Computed values

We ran PBEsol on a (110)-oriented Sc2RuSn surface [P4/mmm] (9.1 Å thin film) and found that its computed band gap is 0.00 eV.

When the (100) surface of FeCo4Ni8 [C2/m] (7.8 Å film) is calculated with r2SCAN, the density of states within about 0.2 eV of the Fermi level is 0.904 states/eV per atom, the spin polarisation near the Fermi level is -70.47 % and the largest spin moment on one atom is 3.056 μB.

When Vac_{Pt}⁰ (next to 2 Ge and 10 Pt) in Pt5Ge [C2/m] (Pt-rich environment, 36 atoms per supercell) is calculated with r2SCAN+SOC (remark: doubtful: it includes the strain energy of another functional's geometry), the formation energy is 0.63 eV.

When a (10-11)-oriented CaTiO3 surface [R-3] (13.1 Å thin film) is calculated with HSE06, the computed smallest direct gap is 5.057 eV. In the lab, bulk CaTiO3 (orthorhombic perovskite, Pnma) shows a smallest direct gap of 3.5 eV (Gamma-Gamma, approximate).